Simulation summary

[rev-vdW-DF2] Mo2SeTe3 (P3m1), neutral Se-on-Mo antisite (next to 3 Se and 3 Te), 24-atom cell: mean outward displacement of first-shell atoms from the defect site = 0.176 angstrom, maximum displacement of a host atom from its unrelaxed position = 0.252 angstrom
[DFT (r2SCAN)] Nb4CP3 (P3m1), neutral carbon vacancy defect (site 2 of 2), 48-atom simulation cell: mean outward displacement of first-shell atoms from the defect site = 0.189 angstrom, maximum displacement of a host atom from its unrelaxed position = 0.243 angstrom
[DFT (PBEsol)] Rb2Zr3OF12 (R-3m), neutral Rb vacancy (site 3 of 3), 36-atom cell: mean outward displacement of first-shell atoms from the defect site = 0.077 angstrom, maximum displacement of a host atom from its unrelaxed position = 0.517 angstrom
[DFT (r2SCAN)] gallium phosphide (R-3m), neutral gallium vacancy defect, 28-atom simulation cell: mean outward displacement of first-shell atoms from the defect site = 0.010 angstrom, maximum displacement of a host atom from its unrelaxed position = 0.500 angstrom
[rev-vdW-DF2] W2Se3Te (P3m1), neutral selenium vacancy defect (site 2 of 3), 24-atom simulation cell: mean outward displacement of first-shell atoms from the defect site = -0.118 angstrom, maximum displacement of a host atom from its unrelaxed position = 0.147 angstrom
[DFT (PBE)] InGaAlAs3 (Imm2), neutral Ga-on-In antisite, 30-atom cell: mean outward displacement of first-shell atoms from the defect site = -0.125 angstrom, maximum displacement of a host atom from its unrelaxed position = 0.129 angstrom
[DFT (LDA)] W2MoGeSi5 (Fmm2), neutral antisite germanium on the tungsten sublattice, 27-atom simulation cell: mean outward displacement of first-shell atoms from the defect site = 0.058 angstrom, maximum displacement of a host atom from its unrelaxed position = 0.143 angstrom
[DFT (PBEsol)] SiSn (P1), neutral tin vacancy defect (site 1 of 6), 24-atom simulation cell: mean outward displacement of first-shell atoms from the defect site = -0.659 angstrom, maximum displacement of a host atom from its unrelaxed position = 2.439 angstrom
[DFT (PBE)] zirconium tin carbide ZrSnC2 (P3m1), neutral zirconium vacancy defect (site 3 of 4), 48-atom simulation cell: mean outward displacement of first-shell atoms from the defect site = 0.390 angstrom, maximum displacement of a host atom from its unrelaxed position = 0.841 angstrom
[DFT (PBEsol)] indium gallium aluminum oxide InGa2AlO6 (Cm), neutral oxygen vacancy defect (site 1 of 6), 30-atom simulation cell: mean outward displacement of first-shell atoms from the defect site = -0.138 angstrom, maximum displacement of a host atom from its unrelaxed position = 0.423 angstrom
[DFT (PBEsol)] KBe2BO3F2 (R32), neutral Be vacancy, 36-atom cell: mean outward displacement of first-shell atoms from the defect site = 0.048 angstrom, maximum displacement of a host atom from its unrelaxed position = 1.853 angstrom
[DFT (r2SCAN)] SnSiGe2 (Pm), neutral tin vacancy defect (site 1 of 3), 24-atom simulation cell: mean outward displacement of first-shell atoms from the defect site = -0.250 angstrom, maximum displacement of a host atom from its unrelaxed position = 0.482 angstrom